{"formula": "MnRh4In3", "sg": "P4/mmm", "xc": "PBEsol", "resistivity ρ at 300 K [μΩ-cm]": 6.8}